DFT results

When Hg2Br3F (space group C2/m) is calculated with r²SCAN+rVV10 shifted to the HSE06 gap, the onset of direct absorption at 1 per μm is 3.57 eV, the theoretical onset above band gap is 0.32 eV, the onset of direct absorption at 10 per μm is 4.38 eV, the direct absorption at 589 nm is 0.00 per μm and the efficiency of an ideal solar cell 0.5 μm thick by direct absorption is 0.9 %. When intermetallic TaWPd₆ (space group Pmm2) is calculated with r2SCAN, the electrons per atom (filled shells, Ta 5d) is 3.7, the band centre from the Fermi level (filled shells, Ta 5d) is -3.26 eV, the electrons per atom (filled shells, W 5d) is 4.8, the band centre from the Fermi level (filled shells, W 5d) is -3.00 eV, the electrons per atom (filled shells, Pd 4d) is 9.2 and the band centre from the Fermi level (filled shells, Pd 4d) is -3.66 eV. When EuSiF₆ (space group R3̄m) is calculated with r2SCAN, the site moments (Eu) is 6.87 μB. When intermetallic CaLaPtCu (space group F4̄3m) is calculated with r2SCAN, the electrons per atom (filled shells, Cu 3d) is 9.8 and the band centre from the Fermi level (filled shells, Cu 3d) is -2.89 eV.